Calculated properties

DFT-PBEsol run on orthorhombic ordered Zr₀.₅Ti₀.₅Ge (space group Pmma, orthorhombic) finished: crystal density = 6.893 g/cm3, average nearest-neighbor distance ⟨d_NN⟩ = 2.694 Å, lattice parameter along the a axis = 7.609 Å, lattice parameter b = 3.811 Å, unit-cell parameter c = 4.724 Å, mean bond length between the Zr site and its 12 nearest neighbours = 2.921 Å
DFT-PBEsol run on rhombohedral NbWCSi (space group R3m, rhombohedral) finished: average volume per atom = 13.4 Å3/atom
revPBE run on tetragonal Ni₆PtMn (space group P4/mmm, tetragonal) (remark: doubtful: it includes the strain energy of another functional's geometry) finished: ΔE_f = -0.09 eV/atom
CHGNet 0.3.0 (machine-learned potential) run on GeSi5N8 (space group Pm), +1.6% uniaxial strain along [100] finished: average volume per atom = 11.1 Å3/atom
DFT-r2SCAN run on monoclinic VSrF₇ (space group P2₁/m, monoclinic) finished: largest local spin magnetic moment μ_spin = 0.000 μB
DFT-r2SCAN run on orthorhombic In₄B₄As₃Bi₅ (space group Pmm2, orthorhombic), using the In₄B₄As₃Sb₅ cell parameters finished: electronic DOS in a window of about ±0.4 eV centered on the Fermi energy = 0.207 states/eV per atom
DFT-PBEsol run on Sn₃CuO₄, two-dimensional (2D) nanosheet, uniaxial ΔL/L_0 = +3% along the in-plane direction orthogonal to a shortest lattice vector finished: average nearest-neighbor distance ⟨d_NN⟩ = 2.053 Å, distance between the outermost atomic planes = 2.347 Å, minimum first-shell coordination distance d_min of Cu = 1.937 Å, largest Cu–ligand distance in the first coordination shell = 1.937 Å, in-plane strain perpendicular to the loading direction = -0.314 %
DFT-PBEsol run on TiBr3, sheet, -0.75% uniaxial strain along a shortest lattice vector finished: WF = 4.86 eV